Calculated properties

Crystal; Symmetry; Case; Method; Result
rhombohedral Cs2K2ZnBi2; #166; -; DFT (LDA); bulk modulus 15 GPa
orthorhombic ordered Cd0.75Zn0.25Se; #38; +3.6% shear strain between [010] and [100]; DFT-PBEsol; lowest zone-center optical phonon frequency (negative if imaginary) 32.49 1/cm